Simulation summary

Q: What does DFT (PBE) give for In substituting for Al (In_Al) (site 2 of 3) in WAl5 [P6322, #182] (1 in 30)?
A: The unit-cell parameter a is 4.938 angstrom, the lattice constant c is 8.909 angstrom, the average distance from the impurity site to the 12 nearest atoms is 2.858 angstrom and the relative change in volume per atom is 1.404 %.

Task: estimate the AM05 result for a substitutional Ag atom (Ag_Pt) in Pt (1 in 27) (remark: doubtful: it includes the strain energy of another functional's geometry).
Answer: substitutional energy 0.24 eV

Task: estimate the DFT (PBE) result for a neutral Si-on-Ge antisite defect (Si_Ge) in Zn2GeSiN4 [Pc, #7] (32-atom cell, from the pure elements).
Answer: formation energy -2.28 eV

Task: estimate the PBE+D3 result for Ga substituting for Mg (Ga_Mg) in MgSiO3 [C2/m, #12] (1 in 6) (remark: doubtful).
Answer: net μ_spin per cell 0.479 μ_B and highest spin magnetic moment among all atomic sites 0.357 μ_B

Task: estimate the DFT (PBEsol) result for Bi substituting for Mo (Bi_Mo) in a sheet of WMoS4 (16.7% Bi).
Answer: WF 5.51 eV

Q: What does DFT (PBE) give for rutile GeO2(001) [P42/mnm, #136] (8.7 Å film)?
A: The electron affinity χ is 6.60 eV.

Q: What does DFT (PBE) give for a 2D slab of Zr2TiSe6?
A: The calculated VBM–CBM gap is 0.15 eV.

Task: estimate the mBJ result for Sn substituting for Nb in Li2TaNbO6 [R3] (1 in 4).
Answer: net μ_spin per cell 1 μ_B and highest spin magnetic moment among all atomic sites 0.242 μ_B

Task: estimate the DFT (PBEsol) result for a neutral Al vacancy defect (Vac_Al) in B2 RuAl (32-atom cell).
Answer: avg. 1NN radial relaxation around the defect (+ outward, − inward) -0.069 angstrom and greatest distance moved by any host atom 0.069 angstrom

Task: estimate the r2SCAN meta-GGA result for a 2D slab of AlSe [C2/m, #12] (4 layers).
Answer: ionization potential 5.10 eV

Q: What does HSEsol give for Pb4Se3Te(100) [C2/m, #12] (21.4 Å film)?
A: The ionization potential is 5.41 eV.

Task: estimate the rev-vdW-DF2 result for a 2D slab of CdI2-type FeI2 (3 layers) (remark: not the ground state).
Answer: electronic density of states near the Fermi level (within about 0.2 eV) 1.104 states/eV per atom, spin polarization near the Fermi level -96.73 % and highest spin magnetic moment among all atomic sites 3.361 μ_B